Task: estimate the GGA-PBEsol result for ordered GaP$_{0.2}$As$_{0.8}$ (I-4m2).
Answer: min. optical phonon freq. at Γ (imag. as negative) 60.49 1/cm

Q: What does evGW0@r2SCAN give for Cu2TlBSe4 (I-4)?
A: The theoretical band gap E$_{g}$ is 0.49 eV.

Q: What does r²SCAN give for ordered Mg$_{0.5}$Cd$_{0.25}$Zn$_{0.25}$Te (Pmm2)?
A: The min. optical phonon freq. at Γ (imag. as negative) is 36.70 1/cm, the mean electronic dielectric constant ε$_{∞}$ is 6.174 and the static refractive index n(0) averaged over directions is 2.485.

Q: What does r²SCAN give for wurtzite-stannite MgCu$_{2}$SiS$_{4}$ (ε$_{biax}$ = +1.5% in the (001) plane)?
A: The E(ε) − E(0) is 3.787 meV per atom and the average in-plane stress (tensile positive) is 2.142 GPa.

Q: What does r²SCAN give for Cr$_{5}$Ta (P6/mmm)?
A: The min. optical phonon freq. at Γ (imag. as negative) is 89.14 1/cm.

Task: estimate the DD-r2SCANH result for ordered Ag$_{2}$ZnSiSe$_{3.5}$S$_{0.5}$ (P1).
Answer: theoretical band gap E$_{g}$ 2.33 eV

Q: What does HSE give for Mg$_{2}$ZrPt$_{4}$Ge (P4/mmm)?
A: The density of electronic states g(E) within roughly 0.2 eV on either side of the Fermi level is 0.481 states/eV per atom.

Task: estimate the GGA-PBEsol result for ZnAl$_{2}$GeN$_{4}$ (I-42m).
Answer: theoretical E$_{g}$^dir 2.803 eV

Q: What does HSE give for Re$_{3}$Se$_{4}$Te$_{2}$ (P-3m1)?
A: The magnetic moment per atom is 0.69 μB/atom.

Q: What does HSE give for Nb$_{2}$H (C222)?
A: The min. optical phonon freq. at Γ (imag. as negative) is 170.2 1/cm.

Task: estimate the HSE result for CaTlInBr$_{2}$Cl$_{2}$ (Cm).
Answer: theoretical band gap E$_{g}$ 3.68 eV

Task: estimate the GGA-PBEsol result for CsRbLi4As2 (Pmm2) (remark: doubtful).
Answer: mean electronic dielectric constant ε$_{∞}$ 6.437 and static refractive index n(0) averaged over directions 2.537

Q: What does MACE-MPA-0 (machine-learned potential) give for CuAgCdSnS$_{4}$ (I-4)?
A: The atomic volume is 23.4 Å³/atom.

Task: estimate the rev-vdW-DF2 result for NaBaAgSnTe2S2 (C2) (remark: doubtful: the cell and its end members may not have kept one structure).
Answer: excess enthalpy over a mechanical mixture of I-4 NaBaAgSnS$_{4}$ and I-4 NaBaAgSnTe$_{4}$ 17.18 meV per atom

Task: estimate the LDA result for Cd6SeS5 (P-62m) (remark: without LO-TO splitting).
Answer: highest-frequency Γ mode without LO–TO splitting 266 1/cm

Q: What does PET-MAD-S 1.6 (machine-learned potential) give for ordered Mg$_{0.8}$Zn$_{0.2}$O (I4/m) (ε$_{biax}$ = +1.5% in the (100) plane)?
A: The E(ε) − E(0) is 4.193 meV per atom and the average in-plane stress (tensile positive) is 4.648 GPa.